{"compound": "H2AlCoO4", "space_group": "Cm, monoclinic", "method": "rVV10", "bulk modulus B [GPa]": 112}